InAu$_4$Pd, (100) film, about 9 Å thick (on the ordered crystal's own axes), with Ni for the outermost Au
functional: PBEsol
calculated band-gap energy: 0.00 eV

Cu$_5$Mg, (110) film, about 10 Å thick ({311} on the underlying cubic axes)
functional: PBEsol
length of lattice vector a: 4.488 Å
b-axis lattice constant: 5.164 Å
mean NN distance: 2.457 Å
distance between the outermost atomic planes: 8.564 Å

Ga$_3$Au$_4$La$_2$Si (space group #115), neutral nitrogen in an interstitial position ($\mathrm{N_{i}}$), 30-atom cell
functional: r2SCAN+SOC
density of electronic states g(E) within roughly 0.4 eV on either side of the Fermi level: 0.419 states/eV per atom

SrMgPtGa2 (space group Imm2)
functional: HSE03
density of electronic states g(E) within roughly 0.2 eV on either side of the Fermi level: 0.477 states/eV per atom

ScY$_3$Si$_6$Ge$_6$ (space group #8)
functional: r2SCAN+SOC
remark: doubtful: it includes the strain energy of another functional's geometry
mixing enthalpy with respect to C2/m Y$_2$Si$_3$Ge$_3$ and C2/m Sc$_2$Si$_3$Ge$_3$: 5.791 meV atom⁻¹

IrTa (space group #51), platinum substituting for iridium ($\mathrm{Pt_{Ir}}$) (site 2 of 2), 1 in 12
functional: r2SCAN
density of electronic states g(E) within roughly 0.4 eV on either side of the Fermi level: 0.703 states/eV per atom

(1 1 1) Ti$_3$Te surface (space group #221), 7.1 Å film
functional: r2SCAN
mean NN distance: 2.837 Å
film thickness (nucleus to nucleus): 5.128 Å
closest atom–atom distance: 2.817 Å

Ni$_2$Co$_2$Ru (space group #12)
functional: HSE06
density of electronic states g(E) within roughly 0.2 eV on either side of the Fermi level: 0.452 states/eV per atom
spin polarisation of the electronic states near the Fermi level: -33.46 %
largest on-site spin moment: 2.108 Bohr magnetons

(1 0 1) Pd$_2$Nb$_3$ surface (space group #139), 8.3 Å film
functional: r2SCAN+SOC
remark: doubtful: it includes the strain energy of another functional's geometry
surface energy σ: 2.39 J/m²

AgCo (space group #164)
functional: PBEsol+DMFT
largest local d moment surviving at long times in the paramagnet: 1.711 Bohr magnetons
largest unscreened (instantaneous) d-shell local moment: 1.900 Bohr magnetons

Ni$_2$BaSi (space group #59)
functional: TM
density of electronic states g(E) within roughly 0.2 eV on either side of the Fermi level: 0.486 states/eV per atom

VZr$_2$Se$_6$ (space group #148), sheet, 1 layer
functional: rVV10
net spin moment: 0.12 μ_B/atom

Pd$_8$MnV$_2$ (space group #12)
functional: PBEsol
remark: doubtful
enthalpy of formation: -0.22 eV atom⁻¹

Cd$_6$MgSe$_3$Te$_4$ (space group #160)
functional: HSE12s
calculated largest gap near E$_F$: 1.214 eV
calculated occupied-unoccupied gap: 1.214 eV

Fe4Al3 (space group I4/mmm), (101) surface, 8.7 Å film
functional: rev-vdW-DF2
net spin moment: 1.26 μ_B/atom

Zr2TiO6 (space group P42/mnm)
functional: PBEsol
enthalpy of formation: -3.32 eV atom⁻¹